* trigonal Ga6TeSe2S3 (P3m1), +0.5% uniaxial strain along [1-100]: BEEF-vdW uniaxial stress (tension positive) 0.377 GPa
* triclinic C10H18Br2N4S2Sn (P-1), +1.2% uniaxial strain along [010]: rVV10 uniaxial stress (tension positive) 0.335 GPa
* rhombohedral Sn6InCu (R-3), -2.4% uniaxial strain along [1-100]: DFT-PBEsol uniaxial stress (tension positive) -0.775 GPa
* cubic CoTi (Pm-3m), -3.6% uniaxial strain along [111], other dimensions held: DFT-PBEsol uniaxial stress (tension positive) -11.18 GPa
* tetragonal PdPtCo6 (P4/mmm), +1.2% uniaxial strain along [110]: MACE-MPA-0 (machine-learned potential) uniaxial stress (tension positive) 3.274 GPa
* Hg4ZnSeTe4 (R3m), +0.5% uniaxial strain along [0001]: GAM uniaxial stress (tension positive) 0.227 GPa
* cubic CoV (Pm-3m), +3% uniaxial strain along [111]: DFT (r2SCAN) uniaxial stress (tension positive) 8.306 GPa
* tetragonal Ga4CuPd3La2 (P-4m2), -2.4% uniaxial strain along [100], other dimensions held: DFT (r2SCAN) uniaxial stress (tension positive) -4.004 GPa
* Nb5Te4 (I4/m), +3% uniaxial strain along [001], other dimensions held: DFT (r2SCAN) uniaxial stress (tension positive) -0.008 GPa
* B2 FeCo, +1.6% uniaxial strain along [001], other dimensions held: DFT (r2SCAN) uniaxial stress (tension positive) 4.659 GPa
* cubic AuW3 (Pm-3n), -1.6% uniaxial strain along [111]: AM05 uniaxial stress (tension positive) -2.003 GPa
* Sc2Cu2Ga (P4/mbm), +2.4% uniaxial strain along [110]: DFT (r2SCAN) uniaxial stress (tension positive) 2.422 GPa
* trigonal ordered SnW0.5Mo0.5S4 (P3m1), -1% uniaxial strain along [1-100]: rev-vdW-DF2 uniaxial stress (tension positive) -1.732 GPa
* hexagonal Pt5Yb (P6/mmm), +2.4% uniaxial strain along [0001]: DFT-PBEsol uniaxial stress (tension positive) 7.842 GPa
* monoclinic Zr2AuAg3K4S8 (C2), +1.6% uniaxial strain along [001]: PET-OMat-S (machine-learned potential) uniaxial stress (tension positive) 0.289 GPa